DFT results

Within r²SCAN50+SOC, rhombohedral AlLaO₃ (uniaxial strain ∥ [11̄00]: +2.4%) is found to have a calculated band gap of 8.1 eV. Experiment gives unstrained AlLaO3 (perovskite, R-3c) a band gap of 5.6 eV.

Within DFT-PBEsol, Al₄PAsSb₂ (space group I4̄) (remark: doubtful) is found to have an ε_s of 13.

Within DFT-PBEsol, InGa₃S₆ (space group R3) is found to have an elastic constant C13 of 52.95 GPa, an elastic constant C33 of 141.8 GPa, an elastic constant C44 of 20.04 GPa, a ν_VRH of 0.355, a longitudinal acoustic velocity (polycrystalline average) of 5.304 km/s and a polycrystalline shear wave velocity of 2.515 km/s.

RuVAs (space group F4̄3m) was studied in PET-OMAD-S (machine-learned potential), where its longitudinal acoustic velocity (polycrystalline average) equals 5.561 km/s, its polycrystalline shear wave velocity equals 2.510 km/s and its Debye temperature (elastic) equals 337.2 K.

Ga₃NPSb (space group P3m1) (pressurized to 2 GPa) was studied in DFT-PBEsol (remark: without LO-TO splitting), where its top zone-centre optical mode equals 565 cm^-1.

Within DFT-HSE06, LaCu2Si (space group R-3m) (on the lattice of LaNi2Si) is found to have a DOS near E_F (about ±0.2 eV) of 0.482 states/eV per atom and an avg. Fermi velocity v_F of 5.595 10⁵ m/s.

Within DFT-r2SCAN, Mg3ZnGe2O8 (space group P-3m1) (remark: without LO-TO splitting) is found to have a top zone-centre optical mode of 805 cm^-1.

Co₂ZrP₂ (space group P3̄m1) (uniaxial strain ∥ [112̄0]: +3%) was studied in vdW-DF3-opt2, where its average volume per atom equals 14 A^3/atom.

Within optB88-vdW, Ga₃AlSb₃P (space group R3m) is found to have an average volume per atom of 28 A^3/atom.

Ni₈Ru (space group I4/mmm) was studied in DFT-PBEsol, where its DOS near E_F (about ±0.2 eV) equals 1.423 states/eV per atom, its spin polarisation in the vicinity of the Fermi level equals -35.02 %, its VRH shear modulus G equals 109.5 GPa, its Young's modulus E in the Hill approximation equals 284.3 GPa, its elastic constant C11 equals 412.1 GPa and its elastic constant C12 equals 105.6 GPa.

Bi₂Hf₃ (space group R3̄m) was studied in PET-OMat-S (machine-learned potential), where its average volume per atom equals 26 A^3/atom.

Within optB88-vdW+U, Au2Al2SeS3 (space group C2) is found to have an electron band mass of 0.31 m₀.